| Formula | Symmetry | Case | Method | Remark | Result |
|---|---|---|---|---|---|
| an O vacancy with added 2 F near the interface of monoclinic HfO2(001) on amorphous SiO2 | - | 0.6 Å into the amorphous SiO2 from interface 1 | HISS | one site in one model; not checked against measurements | E_b relative to 2 free F atoms (positive if bound), at fixed charge q = +2 4.71 eV; E_b relative to 2 free F atoms (positive if bound), at fixed charge q = +1 8.51 eV; E_b relative to 2 free F atoms (positive if bound), at fixed charge q = 0 11.26 eV; E_b relative to 2 free F atoms (positive if bound), at fixed charge q = -1 11.03 eV; E_b relative to 2 free F atoms (positive if bound), at fixed charge q = -2 12.22 eV; binding energy (positive if bound) relative to 2 free F atoms (Fermi level at the VBM of monoclinic HfO2) 4.71 eV |
| β-Si3N4(0001) with 6.0 NH2 and 6.0 NH per nm² | - | etch step (*N)SiF3 + HCl(g) + NH3(g) → *NH + NH3(g) + SiClF3(g) (HCl breaking the last Si-N back bond, with NH3 as the proton's relay; once the site has reacted with 2 HF), 1.50 nm² cell | transition-state theory on rev-vdW-DF2//r2SCAN+rVV10 | r2SCAN+rVV10 missed its lab check on barriers; a higher saddle may lie on the way; a proton is already shared or passed in the adsorbed state; the products lie above the transition state | log10 of the rate constant in s⁻¹ for reaction from the adsorbed state at 25 °C -8.3; log10 of the rate constant in s⁻¹ for reaction from the adsorbed state at 250 °C 0.5; log10 of the rate constant in s⁻¹ for reaction from the adsorbed state at 600 °C 5.2 |
| alpha-germanium | - | S-vacancy complex (V_Ge–S_Ge), at the measured lattice, charge -1, spin 1/2, about Cs symmetry, nucleus: Ge with 4 Ge at 2.45 to 2.46 Å, 4.28 Å from the atom with the most spin, mean of 2 alike | DD-PBE0 on HSE06 geometries | probably depends on the cell's size; sensitive to the k-mesh | Voronoi atomic spin population ρ 0.020 electrons |
| reaction of the OH⁻ anion with In(OH)2(H2O)–PH2 (model compound for InP) that cleaves the In–P linkage in water | - | with 6 extra water molecules treated explicitly, 1 mol L⁻¹ etchant, via hydrolysis | LC-ωPBE-D3(BJ)/SMD//B3LYP-D4 | this method missed its lab check; the metal has fewer neighbors than in many solids, so may react far more easily than its film; the metal may hold too few waters; ωB97M-V's barriers on metals are below measured ones | maximum Gibbs energy rise from the reactants or any minimum to a later transition state at 25 °C 100.4 kJ/mol; log10 of the pseudo-first-order Eyring rate constant per bond in s⁻¹ at 25 °C and 1 mol/L etchant -4.8 |
| zinc blende ZnO co-doped with 25% Na and 25% In on the cation sites | - | 0 GPa, Zn24Na12In12O48 quasirandom supercell, single configuration | r2SCAN+rVV10 | not checked against measurements | cell parameter a 4.752 Å |
| YAG (yttrium aluminium garnet) | #230 | substitutional Pb on the Y site | HSE06 | a charge may not be stable; this method missed its lab check on levels | no-phonon line energy for electron trapping by the defect in charge state 0 3.61 eV; E_rel (e⁻ capture at q = 0) 1.11 eV; average phonon energy for electron capture in charge state 0 70 meV; lower bound on the electron–phonon coupling strength (Huang–Rhys S) for electron capture at defect charge 0 15.8; classical nonradiative multiphonon (NMP) barrier for electron capture in charge state 0 1.41 eV; PL peak position for radiative electron capture by the 0 charge state 2.50 eV |
| Zr-doped stepped Ru(10-15) (one dopant atom on the Ru site 3.9 Å below the surface) | - | - | BEEF-vdW on rescaled rev-vdW-DF2 geometries | the same calculation in rev-vdW-DF2 missed its lab check on pure metals | substitution energy of Zr for Ru relative to bulk Zr and bulk Ru -0.68 eV |
| tetragonal zirconium(IV) oxide | - | substitutional La on the Zr site | r2SCAN with HSE06 band edges | this method missed its lab check | most positive thermodynamically stable charge state 1 e; lowest thermodynamically stable charge state -1 e |
| clean Si(001)-2×1 | - | band of the wag of PH2 bonded to Si (one mode per cell) at the reacting site after the step PH3(g) → PH2* + H* (at the two atoms of one dimer (bare Si and bare Ge)), 2.4 nm² cell | PBEsol | not checked against measurements; the product may have lower forms | infrared band strength per cell for out-of-plane polarisation 1.3 km/mol |
| α-cristobalite SiO2(101) with 4.9 single silanols per nm² | - | reaction O-GaEt2* + H2 → O-GaHEt* + C2H6 (co-reactant's ligand exchange; following O-H* + GaEt3 → O-GaEt2* + C2H6; the grafted Ga is bonded to one O and one OH of the surface), 1.63 nm² cell | HSE06-D3(BJ)//r2SCAN+rVV10 with a ωB97M-V cluster correction | r2SCAN+rVV10 missed its lab check on barriers | intrinsic activation energy (adsorbed state to transition state) 2.02 eV; barrier height measured from the separated reactants 1.93 eV; ΔE‡_rev (adsorbed products → TS) 2.62 eV; overall barrier for reaction and desorption, taken as the largest uphill energy difference from any earlier to any later state 2.02 eV |
| non-crystalline In-Zn oxide of metal composition In:Zn = 2:1 | - | O atom (bonded to 3 In; 3.64 Å from the defect) at an O vacancy holding one H (charge +1; as H on metal; the missing O was bonded to 3 In; nearest metals In at 2.0 Å, In at 2.3 Å, In at 3.4 Å, In at 3.6 Å and In at 3.8 Å) | LAK on r2SCAN geometries | such values missed their lab check; a learned potential made the glass | NQCC C_Q for ¹⁷O 4.70 MHz |
| indium monophosphide | #216 | PKA on the P sublattice, 10.9 eV PKA bonded to 4 In, 144-atom supercell, 0 K, recoil along [0.75 0.4 1], 54° from the direction to a bonded neighbor, impact parameter 1.4 Å relative to the P atom 3.9 Å ahead, single trajectory | HSE06 on r2SCAN geometries | not checked against measurements | stored defect energy after relaxation 3.22 eV |